Computed values

According to PBE+D4, NaAlTe2 (space group I4/mcm, no. 140) (+3% strain applied along the [100] axis) has an average volume per atom of 28.0 Å^3/atom.
According to DFT (PBEsol), Ti2CN (space group P4/mmm, no. 123) (2 GPa) has a D(E) averaged from about 0.2 eV below to about 0.2 eV above EF of 0.307 states/eV per atom and a ⟨vF⟩ of 6.110 10⁵ m/s.
At the PET-MAD-S 1.6 (machine-learned potential) level, Au4NF (space group P-43m, no. 215) (2.5 GPa) shows an average volume per atom of 18.2 Å^3/atom.
At the DFT (r2SCAN) level, barium indium tantalate (space group P4/mmm, no. 123) (remark: doubtful) shows a hole effective mass (harmonic mean over directions) of 0.631 mₑ.
At the GW (G0W0@PBE) level, GaScInN3 (space group P3m1, no. 156) shows a calculated energy band gap of 2.16 eV.
At the optB88-vdW level, In3GaN4 (space group P-43m, no. 215) ((110) plane strained biaxially by +3.6%) shows a calculated energy band gap of 0.00 eV.
According to DFT (PBEsol), Na2MgSe2 (space group Ibam, no. 72) (+1.2% strain applied along the [001] axis) has an average ε∞ of 4.413 and an orientationally averaged refractive index in the long-wavelength limit of 2.101.
At the hybrid DFT (HSE06) level, a sheet of CuBr shows an E_vac − E_VBM of 6.40 eV.
According to MS2, Li3Hg (space group Fm-3m, no. 225) has a softest optical mode frequency at q = 0 (negative if unstable) of 175.3 1/cm.
According to revPBE+D3(BJ), LiAgGeS3 (space group P21, no. 4) ((001) plane strained biaxially by +1%) has an average volume per atom of 20.4 Å^3/atom.
At the PBE0 level, 3R-MoSSe (space group R3m) shows a calculated smallest direct gap of 2.966 eV.
According to PW91, AgGaSeTe (space group Cc, no. 9) ((001) plane strained biaxially by +1.2%) (remark: doubtful: the gap is so narrow that the bands may be inverted) has a hole effective mass (harmonic mean over directions) of 0.085 mₑ.
At the PET-OMat-S (machine-learned potential) level, Sn3Ge2SiN8 (space group C2/m, no. 12) (+1% strain applied along the [001] axis) shows a strain energy Es of 1.110 meV atom⁻¹ and a uniaxial stress (+ tensile, − compressive) of 3.127 GPa.
At the AM05 level, a freestanding sheet of AsSbSTe2 (both in-plane lattice constants changed by +3%) shows an electron effective mass of 0.09 mₑ.
According to DFT (LDA), In8P3As5 (space group Pm, no. 6) (Pm ordering, 33% unlike pairs) (remark: doubtful: it includes the strain energy of another functional's geometry) has a formation energy from the elements of -0.20 eV atom⁻¹.
At the revPBE level, YGaAl4N6 (space group Cm, no. 8) (remark: doubtful: it includes the strain energy of another functional's geometry) shows a formation energy from the elements of -0.96 eV atom⁻¹.